First-principles data

When Cu₅Au₄Al [P-1, no. 2] is calculated with r²SCAN, the density ρ is 13.22 g/cm³, the ΔE vs. competing phases is 10 meV atom⁻¹, the cohesive energy is 3.80 eV/atom and the density of states at the Fermi level is 0.29 per eV per atom.